Computed values

According to HSE06@PBE, a (101)-oriented NaMgAs surface (P4/nmm) (11.2 Å thick film) has an electron affinity (EA) of 4.15 eV. According to WC, a (101)-oriented BaNi2P2 surface (I4/mmm) (3.8 Å thick film) (remark: doubtful: it includes the strain energy of another functional's geometry) has an E_surf of 1.02 J m⁻². According to PBEsol+D3, Cd2SiO4 (Pbam) has a calculated electronic band gap of 0.77 eV. According to optB88-vdW, a neutral Se-on-Mo antisite defect in TaMoSe4 (P-6m2) (supercell size: 24 atoms, reference: pure elements) (remark: doubtful: it includes the strain energy of another functional's geometry) has an energy of formation of 4.87 eV.